DFT results

| crystal | space group | system | theory | remark | result |
|---|---|---|---|---|---|
| rhombohedral beta-CCuNS | - | Ti substitutional on Cu, 1-in-16 replacement | PBEsol | - | net spin moment of the cell 3 μB; largest spin moment on one atom 1.250 μB |
| wurtzite zinc monoselenide | P6_3mc | Ta substitutional on Zn, 12.5% Ta substitution | WC | - | net spin moment of the cell 2.966 μB; largest spin moment on one atom 1.548 μB |
| cubic strontium titanium trioxide | Pm-3m | Zr substitutional on Sr, 1-in-8 replacement | PBEsol+U | doubtful: the moment doesn't fit the electron count, so bands are partly filled on this k-mesh | net spin moment of the cell 0.919 μB; largest spin moment on one atom 0.467 μB |
| AgAlIn4Te8 | P-42m | Sb substitutional on Te (next to 1 Ag and 2 In), 1-in-16 replacement | DD-RSH-CAM | doubtful | net spin moment of the cell 1 μB |
| Ba2O6PdZr | Fm-3m | vanadium substitutional on Zr, 1-in-4 replacement | WC | doubtful | net spin moment of the cell 0.407 μB; largest spin moment on one atom 0.091 μB |
| PbFCl-type BaFI | - | O substitutional on F, 1-in-8 replacement | r2SCAN | - | net spin moment of the cell 0.999 μB; largest spin moment on one atom 0.637 μB |
| Rb3FeO3 | C2/m | Co substituting for Fe, 1 in 6 | PBEsol | - | net spin moment of the cell 1 μB; largest spin moment on one atom 3.460 μB |
| double perovskite CeCl6Cs2Na | - | Rb substitutional on Cs, 1-in-8 replacement | PBEsol | - | net spin moment of the cell 4 μB; largest spin moment on one atom 0.967 μB |
| F5SrTi | C2/c | neutral native F interstitial, periodic cell with 28 atoms | PBEsol | - | net spin moment of the cell 3 μB; largest spin moment on one atom 0.709 μB |
| AsGaIn7Sb7 | P1 | neutral vacancy on the In sublattice (site 5 of 7), periodic cell with 48 atoms | HSE06 | doubtful | net spin moment of the cell 0.490 μB; largest spin moment on one atom 0.024 μB |
| CoC6N6H8O2 | C2/m | neutral vacancy on the N sublattice (next to 1 C), periodic cell with 46 atoms | PBEsol | - | net spin moment of the cell 5 μB; largest spin moment on one atom 2.542 μB |
| BaBi2F12 | P-1 | neutral F vacancy (site 3 of 6), 30-atom cell | r²SCAN+D3(BJ) | - | net spin moment of the cell 1 μB; largest spin moment on one atom 0.244 μB |
| LiC2H3O5 | P1 | N substituting for O (site 4 of 5), 1 in 20 | r2SCAN | - | net spin moment of the cell 0.999 μB; largest spin moment on one atom 0.356 μB |
| Mg2MnO3 | Immm | Au substitutional on Mn, 1-in-6 replacement | r2SCAN | - | net spin moment of the cell 4 μB; largest spin moment on one atom 4.323 μB |
| CN | Pnnm | Ga substitutional on C, 1-in-32 replacement | LDA | - | net spin moment of the cell 0.925 μB; largest spin moment on one atom 0.155 μB |
| Cs2H6Si | Fm-3m | neutral native H interstitial, periodic cell with 36 atoms | mBEEF | - | net spin moment of the cell 1 μB; largest spin moment on one atom 0.114 μB |